First-principles data

| formula | symmetry | case | method | remark | net spin on the atom (in its Voronoi cell) [electrons] |
|---|---|---|---|---|---|
| polar orthorhombic HfO₂ | #29 | scandium–fluorine complex (Sc_{Hf}–F_{O}), charge -1, spin 1/2, on the O site with 3 Hf at a mean 2.10 Å, about C1 symmetry, nucleus: Sc with 6 O at 2.11 to 2.36 Å and 1 F at 2.14 Å, part of the defect, 3.89 Å from the atom with the most spin | r2SCAN on HSE06 geometries | this charge is never the stable one; the electron may be partly the host's own | 0.009 |
| 4H-CSi | - | defect pair of vanadium substituting for silicon and scandium substituting for silicon, 4H polytype, charge +1, spin 1/2, on the quasi-cubic site of Si and the quasi-cubic site of Si, about C1 symmetry, nucleus: Sc with 5 C at 2.08 to 2.94 Å, part of the defect, 2.17 Å from the atom with the most spin | PBEsol on HSE06 geometries | - | 0.080 |